[r2SCAN meta-GGA] HfZrCo in Fmmm, no. 69: shortest Hf–Co bond length = 2.69 Å, shortest Zr–Co bond length = 2.71 Å
[r2SCAN meta-GGA] DyFe6Ga6 in Immm: minimum Fe–Fe interatomic distance = 2.49 Å, shortest Fe–Ga bond length = 2.53 Å, shortest Dy–Ga bond length = 2.85 Å
[r2SCAN meta-GGA] Y2Ni3IrSi4 in P-4m2: shortest Ni–Si bond length = 2.30 Å, shortest Ir–Si bond length = 2.38 Å, shortest Y–Ni bond length = 3.00 Å
[r2SCAN meta-GGA] TaAsO4 in Pc, no. 7: shortest As–O bond length = 1.81 Å, shortest Ta–O bond length = 1.91 Å
[r2SCAN meta-GGA] Sr3LaZnRuO8 in Amm2, no. 38: shortest Ru–O bond length = 1.92 Å, shortest Zn–O bond length = 2.01 Å, shortest La–O bond length = 2.26 Å, shortest Sr–O bond length = 2.37 Å
[r2SCAN meta-GGA] La6Sn2Si in Amm2, no. 38: shortest La–Si bond length = 3.07 Å, minimum La–La interatomic distance = 3.10 Å, shortest La–Sn bond length = 3.28 Å
[r2SCAN meta-GGA] La2Cu3AuGa4 in P-4m2, no. 115: shortest Cu–Ga bond length = 2.44 Å, shortest Au–Ga bond length = 2.57 Å, shortest La–Ga bond length = 3.27 Å
[r2SCAN+rVV10] K2AlCl4F in P4/mmm, no. 123: shortest Al–F bond length = 1.88 Å, shortest Al–Cl bond length = 2.31 Å, shortest K–Cl bond length = 3.16 Å
[r2SCAN+U+rVV10] KCoVCl6 in C2, no. 5: shortest V–Cl bond length = 2.37 Å, shortest Co–Cl bond length = 2.43 Å, shortest K–Cl bond length = 3.07 Å
[r2SCAN meta-GGA] La3PN5 in I4/mcm: shortest P–N bond length = 1.65 Å, shortest La–N bond length = 2.50 Å
[r2SCAN meta-GGA] K3LiIr2O9 in P63/mmc, no. 194: shortest Ir–O bond length = 1.81 Å, shortest Li–O bond length = 2.11 Å, shortest K–O bond length = 2.85 Å
[r2SCAN+rVV10] Y6AuTe3S2 in C2/m, no. 12: shortest Y–S bond length = 2.82 Å, shortest Y–Au bond length = 2.84 Å, shortest Y–Te bond length = 3.08 Å
[r2SCAN meta-GGA] HfZr6Rh2 in C2/m: shortest Zr–Rh bond length = 2.81 Å, shortest Hf–Rh bond length = 2.85 Å
[r2SCAN+U] KWF6 in Immm, no. 71: shortest W–F bond length = 1.89 Å, shortest K–F bond length = 2.61 Å
[r2SCAN meta-GGA] Au3Sn4As in Cmmm, no. 65: shortest Au–Sn bond length = 2.85 Å, shortest Sn–As bond length = 2.85 Å
[r2SCAN+U] Cu3MgO4 in Pmm2, no. 25: shortest Cu–O bond length = 1.93 Å, shortest Mg–O bond length = 2.01 Å
[r2SCAN meta-GGA] Zr8VSn2 in Immm, no. 71: shortest Zr–V bond length = 2.62 Å, minimum Zr–Zr interatomic distance = 3.01 Å, shortest Zr–Sn bond length = 3.09 Å
[r2SCAN+U+rVV10] ordered Rb1.5Li0.5MnBr4 in P-3m1, no. 164: shortest Mn–Br bond length = 2.44 Å, shortest Li–Br bond length = 2.70 Å, shortest Rb–Br bond length = 3.25 Å
[r2SCAN meta-GGA] Sc3Mn2PdGe3 in Amm2, no. 38: shortest Mn–Ge bond length = 2.56 Å, shortest Pd–Ge bond length = 2.60 Å, shortest Sc–Ge bond length = 2.82 Å
[r2SCAN+U] BaMg4Mn6O15 in Im-3m, no. 229: shortest Mn–O bond length = 1.94 Å, shortest Mg–O bond length = 2.08 Å, shortest Ba–O bond length = 3.11 Å
[r2SCAN meta-GGA] SrRu2Ga5 in Immm, no. 71: shortest Ru–Ga bond length = 2.40 Å, shortest Sr–Ga bond length = 3.35 Å
[r2SCAN+rVV10] ordered InSb0.75As0.25 in P-43m, no. 215: shortest In–As bond length = 2.68 Å, shortest In–Sb bond length = 2.81 Å
[r2SCAN meta-GGA] SiO2 in Ia-3d: shortest Si–O bond length = 1.61 Å
[r2SCAN meta-GGA] Mg3Rh4As in I4/mmm, no. 139: shortest Mg–Rh bond length = 2.60 Å, shortest Rh–As bond length = 2.60 Å
[r2SCAN meta-GGA] BaZn3(BO3)2F2 in P-3, no. 147: shortest B–O bond length = 1.38 Å, shortest Zn–O bond length = 1.93 Å, shortest Zn–F bond length = 1.98 Å, shortest Ba–F bond length = 2.83 Å
[r2SCAN meta-GGA] AgNb3O8 in Cm, no. 8: shortest Nb–O bond length = 1.75 Å, shortest Ag–O bond length = 2.14 Å
[r2SCAN+rVV10] TlAuZrSe3 in P21/m: shortest Au–Se bond length = 2.54 Å, shortest Zr–Se bond length = 2.65 Å, shortest Tl–Se bond length = 3.26 Å
[r2SCAN meta-GGA] Sc5Ir4Sn in P4/mmm: shortest Sc–Ir bond length = 2.76 Å, minimum Sn–Sn interatomic distance = 3.15 Å
[r2SCAN+U] CuCr4O12 in C2: shortest Cr–O bond length = 1.57 Å, shortest Cu–O bond length = 1.98 Å
[r2SCAN+rVV10] RbRhPuS3 in P21/m, no. 11: shortest Rh–S bond length = 2.30 Å, shortest Pu–S bond length = 2.69 Å, shortest Rb–S bond length = 3.33 Å
[r2SCAN+rVV10] ordered FeTe0.25Se0.75 in Amm2, no. 38: shortest Fe–Se bond length = 2.42 Å, shortest Fe–Te bond length = 2.60 Å
[r2SCAN meta-GGA] Co8Ni3 in C2/m, no. 12: minimum Ni–Ni interatomic distance = 2.43 Å, minimum Co–Co interatomic distance = 2.44 Å, shortest Co–Ni bond length = 2.46 Å